Computed values

## tetragonal Ce₂Pd₂Cd (P4/mbm, tetragonal)
DFT-r2SCAN results
average Ce Bader charge: 1.41 e
average Pd Bader charge: -1.18 e
average Cd Bader charge: -0.47 e

## monoclinic YCu₂Se₃ (C2/m, monoclinic)
DFT-r2SCAN results
average Y Bader charge: 1.89 e
average Cu Bader charge: 0.40 e
average Se Bader charge: -0.90 e

## tetragonal Zr₃NbAl₁₂ (P4mm, tetragonal)
DFT-r2SCAN results
average Zr Bader charge: 0.80 e
average Nb Bader charge: -0.38 e
average Al Bader charge: -0.17 e

## monoclinic Ca₂SbO₂Se₂ (C2/m, monoclinic)
DFT-r2SCAN results
average Ca Bader charge: 1.56 e
average Sb Bader charge: 1.66 e
average O Bader charge: -1.38 e
average Se Bader charge: -1.01 e

## orthorhombic Ca₃AgP (Pnma, orthorhombic)
r2SCAN+rVV10 results
average Ca Bader charge: 1.35 e
average Ag Bader charge: -1.88 e
average P Bader charge: -2.16 e

## orthorhombic MnCrVO₄ (Imma, orthorhombic)
r2SCAN+U results
average Mn Bader charge: 1.51 e
average Cr Bader charge: 1.85 e
average V Bader charge: 1.94 e
average O Bader charge: -1.32 e

## tetragonal YGa₂Al₂ (I4/mmm, tetragonal)
DFT-r2SCAN results
average Y Bader charge: 1.60 e
average Ga Bader charge: -2.01 e
average Al Bader charge: 1.22 e

## Y2CoGe3 (Pmm2)
DFT-r2SCAN results
average Y Bader charge: 1.69 e
average Co Bader charge: -0.69 e
average Ge Bader charge: -0.90 e

## tetragonal LaScIr (P4/nmm, tetragonal)
DFT-r2SCAN results
average La Bader charge: 1.14 e
average Sc Bader charge: 1.45 e
average Ir Bader charge: -2.59 e

## tetragonal Bi₂CrO₆ (P4₂/mnm, tetragonal)
DFT-r2SCAN results
average Bi Bader charge: 2.40 e
average Cr Bader charge: 1.95 e
average O Bader charge: -1.12 e

## Sr4Pd5ZnP6 (Immm)
DFT-r2SCAN results
average Sr Bader charge: 1.41 e
average Pd Bader charge: -0.38 e
average Zn Bader charge: 0.51 e
average P Bader charge: -0.71 e

## Fr2LiMoI6 (Fm-3m)
r2SCAN+U+rVV10 results
average Fr Bader charge: 0.84 e
average Li Bader charge: 0.92 e
average Mo Bader charge: 1.29 e
average I Bader charge: -0.65 e

## tetragonal Sc₄Au₂O (I4/mmm, tetragonal)
DFT-r2SCAN results
average Sc Bader charge: 1.61 e
average Au Bader charge: -2.46 e
average O Bader charge: -1.51 e

## trigonal NaTlOsF₆ (P312, trigonal)
DFT-r2SCAN results
average Na Bader charge: 0.91 e
average Tl Bader charge: 0.94 e
average Os Bader charge: 2.33 e
average F Bader charge: -0.70 e

## tetragonal LiLaOTe (P4/nmm, tetragonal)
DFT-r2SCAN results
average Li Bader charge: 0.87 e
average La Bader charge: 2.04 e
average O Bader charge: -1.36 e
average Te Bader charge: -1.55 e

## Tb2Pd2Sn (P4/mbm)
DFT-r2SCAN results
average Tb Bader charge: 1.57 e
average Pd Bader charge: -1.24 e
average Sn Bader charge: -0.65 e

## tetragonal MnFe₂AuN (P4/mmm, tetragonal)
DFT-r2SCAN results
average Mn Bader charge: 1.05 e
average Fe Bader charge: 0.81 e
average Au Bader charge: -1.09 e
average N Bader charge: -1.58 e

## monoclinic Na₃YPu₂Te₆ (C2/m, monoclinic)
r2SCAN+rVV10 results
average Na Bader charge: 0.85 e
average Y Bader charge: 1.88 e
average Pu Bader charge: 1.61 e
average Te Bader charge: -1.28 e

## tetragonal Sr₂Pt₃ZnSn₄ (P4̄m2, tetragonal)
DFT-r2SCAN results
average Sr Bader charge: 1.43 e
average Pt Bader charge: -1.38 e
average Zn Bader charge: -0.01 e
average Sn Bader charge: 0.32 e

## Ti5WC6 (C2/m)
DFT-r2SCAN results
average Ti Bader charge: 1.78 e
average W Bader charge: 1.82 e
average C Bader charge: -1.79 e

## orthorhombic Ac₂MgH₈ (Imm2, orthorhombic)
DFT-r2SCAN results
average Ac Bader charge: 1.99 e
average Mg Bader charge: 1.69 e
average H Bader charge: -0.71 e

## Sc3Zr3RuBi2 (P-62m)
DFT-r2SCAN results
average Sc Bader charge: 1.37 e
average Zr Bader charge: 0.90 e
average Ru Bader charge: -3.03 e
average Bi Bader charge: -1.88 e

## orthorhombic Sr₂PN₃ (Cmce, orthorhombic)
DFT-r2SCAN results
average Sr Bader charge: 1.50 e
average P Bader charge: 3.44 e
average N Bader charge: -2.15 e

## orthorhombic MoFe₁₄Ge (Cmmm, orthorhombic)
DFT-r2SCAN results
average Mo Bader charge: 0.27 e
average Fe Bader charge: 0.01 e
average Ge Bader charge: -0.47 e

## orthorhombic Y₂CuGa₃ (Pmm2, orthorhombic)
DFT-r2SCAN results
average Y Bader charge: 1.64 e
average Cu Bader charge: -0.79 e
average Ga Bader charge: -0.83 e

## orthorhombic La₂Ru₃Sn₅ (Ibam, orthorhombic)
DFT-r2SCAN results
average La Bader charge: 1.49 e
average Ru Bader charge: -0.88 e
average Sn Bader charge: -0.07 e

## hexagonal Y₆WBi₂ (P6̄2m, hexagonal)
r2SCAN+rVV10 results
average Y Bader charge: 1.33 e
average W Bader charge: -3.91 e
average Bi Bader charge: -2.04 e

## C14H13AgN2O10 (P-1)
r2SCAN+rVV10 results
average Ag Bader charge: 0.69 e
average C Bader charge: 0.64 e
average O Bader charge: -1.25 e
average N Bader charge: -1.28 e
average H Bader charge: 0.41 e

## monoclinic BaV₄O₉ (P2/c, monoclinic)
r2SCAN+U results
average Ba Bader charge: 1.71 e
average V Bader charge: 2.15 e
average O Bader charge: -1.14 e

## monoclinic CsTlO (C2/m, monoclinic)
r2SCAN+rVV10 results
average Cs Bader charge: 0.77 e
average Tl Bader charge: 0.47 e
average O Bader charge: -1.24 e

## monoclinic Hg₂In₂ZrCl₆ (C2/m, monoclinic)
r2SCAN+rVV10 results
average Hg Bader charge: 0.03 e
average In Bader charge: 0.79 e
average Zr Bader charge: 2.42 e
average Cl Bader charge: -0.68 e

## Ra2YBiO6 (Fm-3m)
DFT-r2SCAN results
average Ra Bader charge: 1.62 e
average Y Bader charge: 2.21 e
average Bi Bader charge: 2.59 e
average O Bader charge: -1.34 e